compound & symmetry & system & theory & remark & energy of substitution [eV] \\
\hline
TiSiC2 & No. 156 & Nb on the Ti site (Nb_Ti) (site 3 of 4), 1 of 12 replaced & GGA-PBE & doubtful: it includes the strain energy of another functional's geometry & 0.92 \\
InN & - & Ge on the N site (Ge_N), 1 of 18 replaced & r²SCAN+D3(BJ)-ATM & doubtful: it includes the strain energy of another functional's geometry & 3.28 \\
Mn5Si3-type Y5Si3 & - & In on the Si site (In_Si), 1 of 12 replaced & r²SCAN & doubtful: it includes the strain energy of another functional's geometry & 0.87 \\
Ge3Si7 & No. 8 & Ga on the Si site (Ga_Si) (site 6 of 7), 1 of 21 replaced & GGA-PBEsol & doubtful: it includes the strain energy of another functional's geometry & 0.48 \\